Fe3Co4Ni5 [Pmmm], substitutional gallium on the nickel site (site 3 of 3), dopant: Ga, 20% | DFT (PBE) | lattice constant a: 3.467 Å | lattice constant b: 3.643 Å | lattice constant c: 10.77 Å | mean distance from the doped site to its 12 nearest neighbours: 2.561 Å | change in volume per atom: 2.000 %
CuBiTeSe [Pmc21] | DFT (PBE) | lattice constant a: 4.250 Å | lattice constant b: 4.369 Å | lattice constant c: 12.63 Å | density: 6.784 g/cm³ | mean distance to the nearest neighbour: 2.544 Å | shortest distance between two atoms: 2.432 Å